V₄Rh₅In in P4/mmm, #123 | r²SCAN | mean imaginary part of the interband dielectric function from 800 to 2500 nm 50
Ta2ReBe2 in P4/mbm | r²SCAN | product of resistivity and electron mean free path along the least favourable axis 26.7 ×10⁻¹⁶ Ω m²
K₃PbIrO₆ in R3̄c, #167 | r²SCAN | average K Bader charge 0.86 e | average Pb Bader charge 1.74 e | average Ir Bader charge 2.06 e | average O Bader charge -1.06 e
BiGa₃(BO₃)₄ in R32, #155 | GW (G0W0@r2SCAN) | computed bandgap energy 6.32 eV